Calculated properties

V2Ni13 (P-1), (100) surface, 8.5 Å film by optPBE-vdW => work function 4.85 eV
CrRu3Al2 (Cmmm, #65) by PBEsol+DMFT => largest lasting moment of a d shell in the paramagnet 0.899 μB, largest instantaneous moment of a d shell 2.161 μB, mass enhancement of the quasiparticles 1.623
Li2ReBr6 (P-31m), sheet, 2 layers by r2SCAN+rVV10 (remark: not the ground state) => electron affinity 4.99 eV
AlAsSiS (P3m1, #156), sheet, N = 2 layers by rVV10 => calculated band gap 1.44 eV